1. Hf$_{3}$Si$_{2}$(101) slab in P4/mbm, 9.6 Å thick layer: hybrid DFT (HSE06) density of electronic states g(E) within roughly 0.2 eV on either side of the Fermi level 0.550 states/eV per atom
2. Zr2Ge in P4/nmm, (100) surface, 9.8 Å film: DFT (r2SCAN) density of electronic states g(E) within roughly 0.2 eV on either side of the Fermi level 1.072 states/eV per atom
3. Ti3FeIr2 in P4/mmm: DFT (LDA) density of electronic states g(E) within roughly 0.2 eV on either side of the Fermi level 0.824 states/eV per atom
4. TiCu$_{2}$(10$\bar{1}$0) slab in P6/mmm, 3.6 Å thick layer: mTASK density of electronic states g(E) within roughly 0.2 eV on either side of the Fermi level 1.198 states/eV per atom